Calculated properties

[r2SCAN ΔSCF on r2SCAN+rVV10 geometries] bare Si(100) slab with p(2×2) dimer buckling, surface Si atom (bonded to 3 Si, and to Cl of the adsorbate; 0.3 Å below the adsorbate-free surface's top heavy atom) beside reacted SiMeCl3 (split into CH3Cl2Si (on Si) and Cl (on Si)), surface coverage 0.85 nm⁻² (remark: its lab check passed, but had no case like this; other products may be lower): Si 2p3/2 XPS binding energy referred to the vacuum level of the surface before adsorption and calibrated to a single measured peak = 105.11 eV, Si 2p3/2 chemical shift referenced to the substrate's own Si 2p3/2 line = 0.87 eV, initial-state contribution to the Si 2p3/2 core-level shift relative to the substrate peak = 0.66 eV, final-state component of the Si 2p3/2 CLS (referenced to the substrate line) = 0.21 eV